| Formula | System | Theory | Remark | d_int (last cation plane of the film to first plane of the electrode) [Å] | First-layer buckling of the electrode [Å] | Area-normalized Bader charge of the adjacent half-electrode [e/nm²] | Mean Bader charge q_Bader of the film's outermost N [e] | Furthest extent of the film's nitrogen beyond its last cation layer towards the electrode [Å] |
|---|---|---|---|---|---|---|---|---|
| wurtzite Al0.67Sc0.33N(0001) thin-film capacitor with its top and bottom Mo(110) electrodes shorted together | 8 cation planes thick, ordered alloy with zigzag chains of the rarer cation, bcc Mo strained to fit the film, abrupt single-domain model, with 1 N added for each outermost cation at its top interface, polarized away from the top interface, at the interface that the polarization points toward | r2SCAN+rVV10 | not checked against measurements; an electrode reconstructed | 2.59 | 0.44 | -3.04 | -2.21 | -0.28 |